[HSE06 on a learned potential's paths] TaCu3TeSe3 (#160), interstitial Cu (Cu_i) diffusion, ion charge: 1, path: the easiest: diffusion energy barrier = 0.18 eV
[r²SCAN] Ge, interstitial Ti (Ti_i) diffusion, q = +2, unpaired electrons: 2: three-dimensional migration energy = 1.05 eV
[r²SCAN on a learned potential's paths] TaCoP (Pnma), Co migration by the interstitial mechanism, path: the easiest: diffusion energy barrier = 1.31 eV
[RPA+ on r²SCAN's orbitals] SrTe, Te migration by the vacancy mechanism, rock-salt, charge +2 (remark: not checked against measurements): E_m (shortest jump, 4.74 Å) = 1.78 eV